Simulation summary

formula & symmetry & system & method & result \\
\hline
SrNb2O5 & I41/amd & - & PBEsol & volume per atom 12 Å^3/atom \\
tetragonal Y1 Zn12 & No. 139 & - & r2SCAN & magnetization M 0.0 μB/atom \\
orthorhombic Al1 B4 Mn2 & No. 71 & - & r2SCAN & volume per atom 8 Å^3/atom \\
Na3NiGe3 & Cmcm & - & LDA & volume per atom 21 Å^3/atom \\
trigonal Ac1 Th2 & No. 164 & - & r2SCAN & E_f 0.1 eV atom⁻¹ \\
monoclinic C2 Hg3 N2 S2 & No. 12 & - & r2SCAN+D4 & total (electronic + ionic) dielectric constant 13 \\
orthorhombic Au1 H2 Hg2 K1 & No. 71 & - & r2SCAN+rVV10 & D_calc 8.11 g/cc; formation energy with respect to competing phases 51 meV per atom; crystal binding energy relative to isolated atoms 1.96 eV atom⁻¹ \\
monoclinic C1 N1 Nb1 O3 & No. 5 & - & r2SCAN & high-frequency dielectric constant 4.15 \\
cubic sodium tetrathiovanadate (Na₃VS₄) & No. 217 & temperature: 600, doping: 21 & a constant relaxation time in r2SCAN with spin-orbit coupling & S (n-type, 10²¹ cm⁻³, 600 K, constant τ) -114 μV/K; S (p-type, 10²¹ cm⁻³, 600 K, constant τ) 118 μV/K \\
rhombohedral Cu2 Ga1 O4 Rh1 & No. 166 & - & r2SCAN & volume per atom 11 Å^3/atom \\
RbSbB6O12 & R-3 & - & HSE06 & theoretical minimum vertical gap between the valence and conduction bands 6.77 eV \\
tetragonal Au2 Lu1 & No. 139 & - & r2SCAN & maximum phonon frequency ω_max at the Gamma point (no NAC) 129 cm⁻¹ \\
rhombohedral Al1 B2 Bi1 O6 & No. 167 & - & r2SCAN & E_f -2.5 eV atom⁻¹ \\
monoclinic Cr1 Se6 Sn2 Tl1 & No. 12 & - & r2SCAN+rVV10 & D_calc 5.58 g/cc; formation energy with respect to competing phases -2 meV per atom; crystal binding energy relative to isolated atoms 3.49 eV atom⁻¹ \\
tetragonal Cs1 Cu2 P1 & No. 129 & - & r2SCAN+rVV10 & magnetization M 0.0 μB/atom \\
monoclinic Nb2 O8 Sr1 Th1 & No. 5 & - & HSE06 & theoretical minimum vertical gap between the valence and conduction bands 5.48 eV \\